First-principles data

In3AlP4 (P-43m, No. 215), In-site Mn; r2SCAN with HSE06 band edges; transition level above valence band (+1/0) 0.02 eV; transition level below conduction band (+1/0) 1.98 eV; transition level above valence band (0/-1) 0.61 eV; transition level below conduction band (0/-1) 1.40 eV
HgCd3S4 (P-43m, No. 215), S-on-Cd antisite; r2SCAN+rVV10 with HSE06 band edges (remark: further charges may be stable); transition level above valence band (+2/+1) 0.19 eV; transition level below conduction band (+2/+1) 1.47 eV; transition level above valence band (+1/0) 0.78 eV; transition level below conduction band (+1/0) 0.88 eV; transition level above valence band (0/-2) 1.50 eV; transition level below conduction band (0/-2) 0.17 eV